Calculated properties

densified amorphous SiO2 network, one N2 molecule, min.-energy site, 1 cell, d(center–nearest atom) = 2.83 Å in pristine glass, min. contact d(N···O) = 2.70 Å
functional: r2SCAN on r2SCAN+rVV10 geometries
remark: not checked against measurements; the glass is a bond-switching model
insertion energy (from the gas phase, negative when bound): 0.33 eV

Al2Cu [I4/mcm, #140], Ta dopant on a Cu site
functional: PBEsol on r2SCAN geometries
remark: not checked against measurements
heat of solution of tantalum (references: bulk Ta and bulk Cu): 2.01 eV

porous organosilicate glass (SiCOH) with a CH3:Si ratio of 2:3 (Si27C18O45H54 model), one He atom, min.-energy site, 1 cell, d(center–nearest atom) = 2.78 Å in pristine glass, min. contact d(He···H) = 2.80 Å
functional: rev-vdW-DF2 on r2SCAN+rVV10 geometries
remark: not checked against measurements; the glass is a bond-switching model
insertion energy (from the gas phase, negative when bound): -0.04 eV